- Ba2N2At (C2/c): PET-MAD-S 1.6 (machine-learned potential) lowest optical phonon frequency at Γ (imaginary shown as negative) 45.59 1/cm
- La2SnI2 (P-3m1): rVV10 lowest optical phonon frequency at Γ (imaginary shown as negative) 52.43 1/cm
- VW₅Mo₆ (Immm): PET-OMAD-S (machine-learned potential) lowest optical phonon frequency at Γ (imaginary shown as negative) 121.9 1/cm
- ZrAu₂Ga (Fm3̄m): PBEsol lowest optical phonon frequency at Γ (imaginary shown as negative) 86.21 1/cm
- Sc₆Se₂S₃ (C2/m): PET-MAD-S 1.6 (machine-learned potential) lowest optical phonon frequency at Γ (imaginary shown as negative) 109.0 1/cm
- CaPdCuGa₂ (I4̄m2): PET-MAD-S 1.6 (machine-learned potential) lowest optical phonon frequency at Γ (imaginary shown as negative) 53.70 1/cm
- Ac2SiBr2 (P-3m1): rVV10 lowest optical phonon frequency at Γ (imaginary shown as negative) 56.05 1/cm
- CaSc₂Pt₃ (P4/mmm): PET-MAD-S 1.6 (machine-learned potential) lowest optical phonon frequency at Γ (imaginary shown as negative) 53.51 1/cm
- MgTiAu₄ (P4/mmm): PBEsol lowest optical phonon frequency at Γ (imaginary shown as negative) 62.52 1/cm
- NiAu2Zn (P4mm): PET-OMat-S (machine-learned potential) lowest optical phonon frequency at Γ (imaginary shown as negative) 63.52 1/cm
- FeCo₂Pt (I4̄m2): EAM (force field) lowest optical phonon frequency at Γ (imaginary shown as negative) 137.8 1/cm
- Mn₅Ni (P6̄2m): MACE-MPA-0 (machine-learned potential) lowest optical phonon frequency at Γ (imaginary shown as negative) 117.8 1/cm
- CdZn4S3Te2 (Imm2): Stillinger-Weber (force field) lowest optical phonon frequency at Γ (imaginary shown as negative) 47.05 1/cm
- Mg4Ag3Ge (R-3m): PBEsol lowest optical phonon frequency at Γ (imaginary shown as negative) 60.95 1/cm
- Ta₃Mo₂Rh (P4/mmm): PBEsol lowest optical phonon frequency at Γ (imaginary shown as negative) 71.93 1/cm
- CdCo₂F₆ (P3̄1m): PBEsol lowest optical phonon frequency at Γ (imaginary shown as negative) 103.6 1/cm
- LaYGe₃ (Cmcm): PET-MAD-S 1.6 (machine-learned potential) lowest optical phonon frequency at Γ (imaginary shown as negative) -36.28 1/cm
- In₅P₄Sb (Imm2): PBEsol lowest optical phonon frequency at Γ (imaginary shown as negative) 40.01 1/cm
- Ba₂SrAu₆ (P6/mmm): PET-OMAD-S (machine-learned potential) lowest optical phonon frequency at Γ (imaginary shown as negative) 35.76 1/cm
- CaMg₅Ag₂ (Immm): PBEsol lowest optical phonon frequency at Γ (imaginary shown as negative) 80.54 1/cm
- Fe₅Sn (P3̄m1): PET-OMat-S (machine-learned potential) lowest optical phonon frequency at Γ (imaginary shown as negative) 134.4 1/cm
- Ca₅Ag₄Zn (P4/mmm): MACE-MPA-0 (machine-learned potential) lowest optical phonon frequency at Γ (imaginary shown as negative) 37.15 1/cm
- AlB3P2As2 (P3m1): MACE-MPA-0 (machine-learned potential) (remark: doubtful: it relaxed to a cell whose proportions differ from the given one's by over 8%) lowest optical phonon frequency at Γ (imaginary shown as negative) 60.31 1/cm
- CoPt (P3̄m1): MACE-MPA-0 (machine-learned potential) lowest optical phonon frequency at Γ (imaginary shown as negative) 38.75 1/cm
- V4NiGa (Cmmm): SevenNet-0 (machine-learned potential) lowest optical phonon frequency at Γ (imaginary shown as negative) 49.88 1/cm
- Sr₃Zn₂Sn₄ (C2/m): PET-MAD-S 1.6 (machine-learned potential) lowest optical phonon frequency at Γ (imaginary shown as negative) 32.15 1/cm
- Sc2TiRh3 (P4/mmm): MACE-MPA-0 (machine-learned potential) lowest optical phonon frequency at Γ (imaginary shown as negative) 81.57 1/cm
- Pd2AgCu3 (P4/mmm): PET-OMat-S (machine-learned potential) lowest optical phonon frequency at Γ (imaginary shown as negative) 97.85 1/cm
- ScZr₃Cu₄ (P4/mmm): PBEsol lowest optical phonon frequency at Γ (imaginary shown as negative) 62.03 1/cm
- MgHg₂Te₃ (Cc): PET-OMat-S+D3(BJ) (machine-learned potential) lowest optical phonon frequency at Γ (imaginary shown as negative) 14.25 1/cm
- In₂TiF₆ (C2/m): PBEsol lowest optical phonon frequency at Γ (imaginary shown as negative) 32.30 1/cm
- RbLiZnO₂ (C2/m): SevenNet-0 (machine-learned potential) lowest optical phonon frequency at Γ (imaginary shown as negative) 43.93 1/cm